Computed values

| Crystal | Symmetry | Case | Theory | Remark | Result |
|---|---|---|---|---|---|
| intermetallic Mn4NiZn5 | Cmmm | - | PBEsol | - | maximum distance from Mn to its first-shell neighbors 2.996 Å |
| MnCoOS | Cm | +1% uniaxial strain along [010] | PBE | - | maximum distance from Mn to its first-shell neighbors 2.113 Å; average strain perpendicular to the loading direction -0.233 % |
| intermetallic V3Mn3Sn2 | Amm2 | -1.6% biaxial strain in the (001) plane | PBEsol | - | maximum distance from Mn to its first-shell neighbors 2.758 Å; strain perpendicular to the (001) plane 1.683 % |
| manganese nickel zinc germanide (Mn2Ni4ZnGe) | C2/m | -1.2% uniaxial strain along [001] | PBEsol | - | maximum distance from Mn to its first-shell neighbors 2.632 Å; average strain perpendicular to the loading direction 0.472 % |
| intermetallic MnFe2Ni3 | Pmma | - | PBE | - | maximum distance from Mn to its first-shell neighbors 2.533 Å |
| CaMnSnO4 | Imma | - | PBE | - | maximum distance from Mn to its first-shell neighbors 2.320 Å |
| intermetallic MnFe3Ni4 | P2/m | +1.5% biaxial strain in the (001) plane | PBEsol | - | maximum distance from Mn to its first-shell neighbors 2.522 Å; strain perpendicular to the (001) plane -0.641 % |
| sidorenkite (Na3MnCPO7) | - | +0.8% uniaxial strain along [010] | PBEsol | - | maximum distance from Mn to its first-shell neighbors 2.353 Å; average strain perpendicular to the loading direction -0.189 % |
| thortveitite-type manganous pyrophosphate | - | +0.5% biaxial strain in the (100) plane | LDA | - | maximum distance from Mn to its first-shell neighbors 2.259 Å; strain perpendicular to the (100) plane -0.408 % |
| manganese vanadium oxide (MnVO4) | Cmcm | - | LDA | - | maximum distance from Mn to its first-shell neighbors 1.906 Å |
| intermetallic MnFeCoPd | Amm2 | +1.5% biaxial strain in the (001) plane | PBE | - | maximum distance from Mn to its first-shell neighbors 3.195 Å; strain perpendicular to the (001) plane -1.195 % |
| Mg2MnSe3 | C2/m | +2% biaxial strain in the (100) plane | PBEsol | - | maximum distance from Mn to its first-shell neighbors 2.755 Å; strain perpendicular to the (100) plane -1.269 % |
| MnSnBi | Fmmm | - | PBE | - | maximum distance from Mn to its first-shell neighbors 2.969 Å |
| tantalum manganese germanide (TaMnGe4) | C2/m | +1.2% uniaxial strain along [010] | PBEsol | - | maximum distance from Mn to its first-shell neighbors 2.831 Å; average strain perpendicular to the loading direction -0.349 % |
| intermetallic Mn3FePd3Ni | Imm2 | -3% uniaxial strain along [100] | PBEsol | not the ground state | maximum distance from Mn to its first-shell neighbors 2.735 Å; average strain perpendicular to the loading direction 1.066 % |
| manganese cobalt boride (MnCoB8) | P2/m | +3% biaxial strain in the (001) plane | PBE | - | maximum distance from Mn to its first-shell neighbors 2.329 Å; strain perpendicular to the (001) plane -1.181 % |